[DFT (LDA)] Mo-Ni compound Mo3Ni [Pm-3m, no. 221]: density of states within about 0.2 eV of the Fermi energy = 0.781 states/eV per atom, Fermi velocity averaged over the Fermi surface = 5.355 10⁵ m/s
[DFT-PBE] Pd8GeSi7 [Pm, no. 6], cell parameters taken from Ni8GeSi7: mean nearest-neighbor separation = 2.341 Å, average Pd-site bond length (10 nearest neighbors) = 2.508 Å
[CHGNet 0.3.0 (machine-learned potential)] YBaCuMnO5 [P4mm, no. 99]: bulk modulus K = 103 GPa
[DFT-PBEsol] Fe3MnPt3Ni5 [Pmmm]: magnetic moment = 1.39 Bohr magnetons per atom
[EAM (force field)] Fe-Co-Pt-Ni compound Fe4Co2PtNi [C2/m, no. 12], -1% biaxial strain parallel to (001): strain energy Es = 2.335 meV per atom, average in-plane normal stress (+ tensile, − compressive) = -3.340 GPa
[PET-OMat-S (machine-learned potential)] PrBC [I4mm, no. 107]: c11 = 141.9 GPa, c12 = 43.42 GPa, c13 = 9.51 GPa, c33 = 286.1 GPa, c44 = -17.19 GPa
[DFT-PBEsol] copper nickel oxide CuNiO4, 2D sheet: mean nearest-neighbor separation = 1.852 Å, distance between the outermost atomic planes = 1.945 Å, unit-cell parameter a = 2.804 Å, b = 4.971 Å, average Cu-site bond length (6 nearest neighbors) = 1.928 Å
[GFN1-xTB (tight binding)] Sn2Si2CGe3 [R3m, no. 160] (remark: without LO-TO splitting): highest optical phonon frequency at Γ = 500 cm-1
[DFT-PBEsol] tin carbide SnC [P63/mmc, no. 194], cell parameters taken from TiC: c44 = 128.2 GPa
[DFT-PBE] Fe-Co-Ni compound Fe14CoNi [Cmmm, no. 65], under biaxial strain of +2% in the (001) plane, other dimensions fixed: density of states within about 0.4 eV of the Fermi energy = 0.787 states/eV per atom, spin polarization around the Fermi energy = -9.68 %, highest spin moment of any atom = 2.606 Bohr magnetons
[PET-OMat-S (machine-learned potential)] platinum palladium nickel silicide Pt2PdNiSi4 [Pm, no. 6] (remark: without LO-TO splitting): highest optical phonon frequency at Γ = 412 cm-1
[SCAN] MgZn4Se3Te2 [R3m, no. 160] (remark: doubtful: it includes the strain energy of another functional's geometry): formation energy from the elements = -0.76 eV per atom